First-principles data

[ωB97M-V/SMD//B3LYP-D4 with no outer waters] aqueous [PtCl2(OH)2(H2O)2], octahedral, singlet: energy of the highest occupied molecular orbital = -10.293 eV, E_LUMO (possibly a diffuse state) = -1.098 eV, continuum solvation energy = -132.0 kJ/mol, magnitude of the dipole moment = 8.32 D
[transition-state theory on rev-vdW-DF2//r2SCAN+rVV10] pristine TiN(100), reaction MoCl5 → MoCl4* + Cl* at a full inhibitor layer of ethanol (bound by EtOH → C2H5O* + ½ H2; 6.7 per nm²), less one molecule per cell,, 10 Pa gas pressure, 1.78 nm² cell (remark: not checked against measurements; from a constrained structure, not a true saddle; with estimated vibrations): log10 of the forward rate constant from the adsorbed state (s⁻¹) at 400 °C = 8.5
[DD-PBE0] N on O's site in amorphous InGaZnO4 of low density (5.53 g/cm³), at an O site originally bonded to Ga at 1.86 Å, Zn at 1.96 Å, In at 2.11 Å (remark: a learned potential made the glass; not checked against measurements, and a related check on crystals missed; one site in one model): V_O filling energy per ½N₂ (charge 0 vacant, -1 occupied, εF at the CBM, negative if energy is released) = -0.57 eV, V_O filling energy per ½N₂ (charge +2 vacant, -1 occupied, εF at the CBM, negative if energy is released) = -1.57 eV
[DFT-HSE06] Li and Al co-doped wurtzite ZnO (25% and 25% of cation sites, respectively), no applied stress, one SQS realization with cell contents Zn₂₄Li₁₂Al₁₂O₄₈ (remark: not checked against measurements): cell parameter a = 3.179 Å, cell parameter c = 5.055 Å
[harmonic transition-state theory on optB88-vdW//rev-vdW-DF2] CFO(a) → CO(a) + F(a) on the Mo(110) facet (remark: the same calculation in rev-vdW-DF2 missed its lab check on barriers): log10 k_fwd (s⁻¹) at 200 °C = 11.4, log10 k_fwd (s⁻¹) at 300 °C = 11.7, log10 k_fwd (s⁻¹) at 400 °C = 11.9, log10 of the reverse rate constant in s⁻¹ at 300 °C, per site at unit coverages = -1.5
[r2SCAN+rVV10] polar orthorhombic (Pca21) Hf0.5Zr0.5O2 with Ca on 6.25% of the cation sites and compensating vacancies on 3.12% of the O sites, stress-free, one quasi-random Hf15Zr15Ca2O62 cell (remark: not checked against measurements): Hill average of the bulk modulus, KH = 210 GPa, GH = 100 GPa
[DFT-r2SCAN] O transport along the (10-12)/[1-210] symmetric tilt grain boundary in hexagonal close-packed Ru (remark: this method missed its lab check): segregation energy relative to the most stable site in bulk Ru (negative = favourable) = -1.27 eV
[optB88-vdW//rev-vdW-DF2] AlH₂I_ads → AlH₂_ads + I_ads on aluminum-terminated Al₃Ti(110) (remark: this method puts whole depositions too far uphill): reaction energy relative to isolated adsorbed species, without coadsorbate interactions = 0.17 eV
[PBEsol on HSE06 geometries] diamond cubic Si (Fd-3m), Tl on Si's site, charge 0, spin 1/2, about C3v symmetry, nucleus: Si with 3 Si at 2.33 Å and 1 Tl at 2.64 Å, with the most spin (remark: probably depends on the cell's size): Voronoi spin population of the atom = 0.120 electrons
[HSE06 on r2SCAN+rVV10 geometries] tetragonal (P42/nmc) Hf₀.₅Zr₀.₅O₂ doped with 6.25 at.% Ge (cation basis), on a (001) polar-phase template at -3% epitaxial strain, in its own energetically favored orientation, one Hf₁₅Zr₁₅Ge₂O₆₄ quasirandom configuration (remark: the same calculation in r2SCAN+rVV10 missed its lab check; the tetragonal cell is distorted, and is tetragonal only on average): relative energy (polar Pca2_1 film = 0) = -42.8 meV per formula unit
[r2SCAN ΔSCF on r2SCAN+rVV10 geometries] OH-terminated amorphous HfO₂ (6.7 OH nm⁻²), C atom (bonded to 3 F and C) of intact adsorbed CF3COOH, θ = 0.84 nm⁻² (remark: not checked against measurements; one small patch, and a learned potential made the glass; at best metastable, as a reacted form is lower; a bond of the surface opens): C 1s binding energy minus that of C bonded to 3 F and C in gaseous CF₃COOH = -2.50 eV, initial-state C 1s binding energy shift with respect to C bound to 3 F and another C in gaseous CF₃COOH = -1.24 eV, relaxation contribution to the C 1s chemical shift, referenced to carbon bonded to 3 F and one C in the free CF₃COOH molecule = -1.26 eV
[PBEsol + transition-state theory with r2SCAN vibrations] trigonal Al₃Ni₂ (No. 164), stoichiometric composition (remark: the same calculation in r2SCAN missed its lab check on diffusion in compounds; leaves out a mechanism that could be faster; a lower path may exist): activation energy for net-transport (non-tracer) diffusion of Al along the c axis at 300 °C = 3.68 eV, log₁₀ of the c-axis Al diffusivity for net mass transport (not the tracer diffusivity) in cm²/s at 100 °C = -50.4, log₁₀ of the c-axis Al diffusivity for net mass transport (not the tracer diffusivity) in cm²/s at 300 °C = -33.0, log₁₀ of the c-axis Al diffusivity for net mass transport (not the tracer diffusivity) in cm²/s at 400 °C = -28.2
[RPBE//r2SCAN+rVV10] hydroxylated (101) surface of α-cristobalite SiO₂, 4.9 OH nm⁻², all single silanols, reaction O-H* + ZrCl4 → O-ZrCl3* + HCl (first ligand exchange), A = 1.63 nm² per surface cell (remark: not checked against measurements): adsorption energy before reaction, E(adsorbed) − E(separated) = 0.19 eV, ΔE_rxn from the separated reactants to the separated products = 0.43 eV, reaction energy at the most stable site found, from separated reactants to separated products = 0.16 eV, product-complex energy relative to the separated reactants (products adsorbed, not yet desorbed) = 0.55 eV, energy needed to release the adsorbed product into the gas phase = -0.12 eV
[B3LYP-D4/C-PCM] the aqueous cleavage of the Sn-O bond of Sn(CH3)(OH)2-OSn(OH)2CH3 (a cluster model of a tin-oxo resist) by two HF, 3 further explicit waters, etchant at 1 mol/L, its parts already together, a path on which the metal first binds the new group (remark: this method missed its lab check; the metal has fewer neighbors than in many solids, so may react far more easily than its film; the metal may hold too few waters; ωB97M-V's barriers on metals are below measured ones; forms with a further bridge, which can be much lower, were left out): increase in Gibbs energy at 25 °C across the pair of points setting the barrier in ωB97M-V = 39.3 kJ/mol
[r2SCAN+rVV10] substrate-free Hf₀.₅Zr₀.₅O₂ film with a thickness of 4 cation layers, cut parallel to the (100) plane of the polar Pca21 crystal, c-axis polarization, plane-by-plane Hf/Zr alternation, top and bottom each with 2 × (2 F in place of one O) per 26 Å² cell (remark: not checked against measurements): out-of-plane distance between metal-ion layers 1 and 2, numbered from the positively poled face = 2.645 Å, out-of-plane distance between metal-ion layers 2 and 3, numbered from the positively poled face = 2.623 Å, out-of-plane distance between metal-ion layers 3 and 4, numbered from the positively poled face = 2.651 Å
[r2SCAN+rVV10] hydrogenated amorphous silicon carbon nitride (SiCN:H) with 39 at.% H (model composition Si₃₆N₂₂C₂₈H₅₄), reaction Si-H + CH3OH → Si-OCH3 + H2 of one molecule with one Si-H bond, at a 1.49 Å scissile bond chosen as representative, where the attacked silicon has 1 H, 2 N and 1 C ligands and the leaving hydrogen binds 1 Si (remark: this method missed its lab check on reaction energies; the glass is a bond-switching model): Gibbs free energy of reaction at 25 °C with the byproduct released to the gas phase and each gas at 1 bar = -0.98 eV, Gibbs free energy of reaction at 400 °C with the byproduct released to the gas phase and each gas at 1 bar = -0.78 eV, Gibbs free energy of reaction at 900 °C with the byproduct released to the gas phase and each gas at 1 bar = -0.58 eV
[RPBE//r2SCAN+rVV10] H-covered Si(111), neutral C atom on Si's site, 1.15 nm² cell (remark: r2SCAN+rVV10 missed its lab check): segregation energy from the eighth atomic layer to the top atomic layer (negative if favourable) = -0.96 eV, segregation energy from the eighth atomic layer to the second atomic layer (negative if favourable) = -0.60 eV, segregation energy from the eighth atomic layer to the third atomic layer (negative if favourable) = -0.26 eV, segregation energy from the eighth atomic layer to the fourth atomic layer (negative if favourable) = -0.07 eV
[transition-state theory on rev-vdW-DF2//r2SCAN+rVV10 (no better than guessing on published processes)] bare Ru(0001) as against amorphous HfO₂ with 6.7 × 10¹⁴ OH/cm², initial uptake of HfCl4 after the inhibitor iodoethane (100 Pa; a full layer wherever it stays), partial pressure of the precursor: 10 Pa (remark: this method missed its lab check on sticking probabilities; first steps on ideal surfaces, not a film's selectivity; one patch of a glass that a learned potential made; the limits are for a further step that takes 1 s or no time; this approach missed its lab check on selectivity; uptake on HfO2 may be too high; uptake on Ru(0001) may be too high): lower limit of log_10[R_uptake(Ru(0001))/R_uptake(HfO₂)] at 150 °C = -13.2, lower limit of log_10[R_uptake(Ru(0001))/R_uptake(HfO₂)] at 250 °C = -14.0, lower limit of log_10[R_uptake(Ru(0001))/R_uptake(HfO₂)] at 350 °C = -14.4, log10(uptake rate on Ru(0001) / uptake rate on HfO₂) at 150 °C, upper limit = -12.0, log10(uptake rate on Ru(0001) / uptake rate on HfO₂) at 250 °C, upper limit = -10.6, log10(uptake rate on Ru(0001) / uptake rate on HfO₂) at 350 °C, upper limit = -9.6
[DFT-r2SCAN] 2H-MoS2 (P63/mmc), N on S's site, 2H polytype, at the measured lattice, charge 0, C3v symmetry, local vibrational mode: the 2nd highest of 3, 2-fold degenerate: change in harmonic vibrational frequency on ¹⁵N labelling of the ¹⁴N atom of the defect = -17.4 cm⁻¹
[r2SCAN with half a core hole] amorphous In-Ga-Zn oxide (In:Ga:Zn = 5:1:3), O atom (neighbours Zn at 1.96 Å (which has 4 O), In at 2.17 Å (6 O), In at 2.26 Å (6 O), In at 2.28 Å (6 O)), defect-free, quenched sample 1, 1 eV broadening, energy scale calibrated to ZnO's measured peak (remark: not checked against measurements; a learned potential made the glass): O K-edge XAS peak cross-section (1st of 4 peaks) = 1.47 Mb, O K-edge XANES peak height (absolute cross section, 2nd of 4 peaks) = 0.76 Mb, σ_abs at the 3rd of 4 O K-edge peaks = 0.84 Mb, peak absorption cross section σ_peak at the oxygen K edge (4th peak out of 4) = 0.69 Mb
[rev-vdW-DF2] (1,3-cyclohexadiene)(methylcyclopentadienyl)iridium adsorbed on bare Ir(111), adsorbed without dissociation, 0.98/nm² (remark: the same calculation in r2SCAN+rVV10 missed its lab check; partly dissociated, with a bond stretched by over 18%): E_ads (negative for stable adsorption) = -2.17 eV
[HSE06-D3(BJ)//r2SCAN+rVV10] amorphous Ta₂O₅ surface with an OH density of 4.7 nm⁻², HfCl4 adsorbed on a full inhibitor layer of acetic acid (bound by AcOH + OH* → C2H3O2* + H2O; 3.9 per nm²), A = 1.27 nm² per cell (remark: not checked against measurements; one patch of a glass that a learned potential made; the slab has a lower form): molecular E_ads, negative for exothermic adsorption = -1.96 eV
[r2SCAN+rVV10] hydrogenated amorphous SiC with 42 atomic percent hydrogen (simulated as Si₄₀C₄₄H₆₀), reaction Si-CH3 + H2 → Si-H + CH4 of one molecule with one Si-CH3 bond, one representative site: d(Si–C) = 1.88 Å, attacked Si neighbors 4 C, leaving C neighbors 3 H + 1 Si, ∠Si–C–X = 109°, 112°, 113° from this bond (remark: the glass is a bond-switching model; other bonds change too): zero-point vibrational energy (ZPVE) correction to the saddle-point energy relative to the free molecule and the gas-free glass = 0.13 eV
[DFT-r2SCAN] amorphous oxide with a metal composition of In:Ga:Zn = 3:1:1, O atom (bonded to 4 In; 3.40 Å from the defect) at interstitial H (charge +1; as a hydroxyl; nearest metals In at 2.5 Å, In at 2.8 Å, In at 2.9 Å, In at 3.1 Å and In at 3.1 Å) (remark: such values missed their lab check; a learned potential made the glass): electric quadrupole coupling constant C_Q of the O-17 nucleus = 2.22 MHz, η (EFG) = 0.89